| formula | system | method | remark | result |
|---|---|---|---|---|
| O-site N dopant in amorphous InGaZnO (In/Ga/Zn = 1/4/1) | at an O site originally bonded to Ga at 1.81 Å, Ga at 1.91 Å, In at 2.12 Å | HSE06 (relaxed in HSE06) | a learned potential made the glass; not checked against measurements, and a related check on crystals missed; one site in one model | (+1/0) charge transition level below the CBM 0.97 eV; (0/-1) charge transition level below the CBM 1.22 eV; (+1/-1) charge transition level above the VBM 1.72 eV; (+1/0) charge transition level above the VBM 1.84 eV; (0/-1) charge transition level above the VBM 1.59 eV |
| O-site N dopant in amorphous InGaZnO (In/Ga/Zn = 2/2/1) | at an O site originally bonded to In at 2.10 Å, In at 2.11 Å, In at 2.16 Å, In at 2.65 Å | DFT (r2SCAN) | a learned potential made the glass; not checked against measurements, and a related check on crystals missed; the RPA puts such levels lower in energy; one site in one model | (+1/-1) charge transition level below the CBM 0.90 eV |
| interstitial oxygen in amorphous indium gallium zinc oxide (In:Ga:Zn = 5:1:6) | at a site where it rests at charge 0 as a peroxide ion, with O bonded to In at 2.17 Å, Zn at 2.21 Å, In at 2.55 Å, and O bonded to In at 2.13 Å, In at 2.38 Å, In at 2.41 Å | hybrid DFT (HSE06) | a learned potential made the glass; not checked against measurements, and a related check on crystals missed; a single hole may be bound too weakly; one site in one model | (0/-1) charge transition level below the CBM 0.10 eV; (-1/-2) charge transition level below the CBM 0.90 eV; (0/-1) charge transition level above the VBM 1.97 eV; (-1/-2) charge transition level above the VBM 1.18 eV |
| N on O's site in amorphous In-Ga-Zn oxide (In:Ga:Zn = 1:1:4) | at an O site originally bonded to Zn at 1.87 Å, Zn at 1.92 Å, Zn at 1.93 Å, In at 2.24 Å | hybrid DFT (HSE06) | a learned potential made the glass; not checked against measurements, and a related check on crystals missed; a single hole may be bound too weakly; one site in one model | (+1/0) charge transition level below the CBM 0.58 eV; (0/-1) charge transition level below the CBM 0.67 eV; (+1/0) charge transition level above the VBM 1.75 eV; (0/-1) charge transition level above the VBM 1.66 eV |
| O-site N dopant in amorphous InGaZnO (In/Ga/Zn = 4/2/3) | mean over sites | DFT (r2SCAN) | a learned potential made the glass; not checked against measurements, and a related check on crystals missed; a single hole may be bound too weakly | (+1/0) charge transition level below the CBM 0.73 eV; (0/-1) charge transition level below the CBM 0.41 eV; (+1/0) charge transition level above the VBM 0.39 eV; (0/-1) charge transition level above the VBM 0.69 eV |
| N on O's site in amorphous In-Ga-Zn oxide (In:Ga:Zn = 2:1:2) | at an O site originally bonded to Ga at 1.94 Å, Zn at 1.98 Å, Zn at 1.99 Å, In at 2.22 Å | hybrid DFT (HSE06) | a learned potential made the glass; not checked against measurements, and a related check on crystals missed; a single hole may be bound too weakly; one site in one model; includes a lasting rearrangement of the glass | (+1/0) charge transition level below the CBM 0.49 eV; (0/-1) charge transition level below the CBM 0.91 eV; (+1/0) charge transition level above the VBM 1.91 eV; (0/-1) charge transition level above the VBM 1.49 eV |
| oxygen interstitial (O_i) in amorphous InGaZnO4 | at a site where it rests at charge 0 as a peroxide ion, with O bonded to Ga at 1.94 Å, Ga at 2.32 Å, and O bonded to Ga at 1.89 Å, Zn at 2.27 Å, Zn at 2.36 Å | DD-PBE0 | a learned potential made the glass; not checked against measurements, and a related check on crystals missed; one site in one model | (0/-2) charge transition level below the CBM 1.52 eV; (0/-2) charge transition level above the VBM 2.01 eV |
| substitutional F on the O site in amorphous In-Ga-O (In:Ga = 1:2) | at an O site originally bonded to Ga at 1.78 Å, In at 2.05 Å, In at 2.12 Å | DD-PBE0 | a learned potential made the glass; not checked against measurements; one site in one model; includes a lasting rearrangement of the glass | (+1/-1) charge transition level below the CBM 0.16 eV |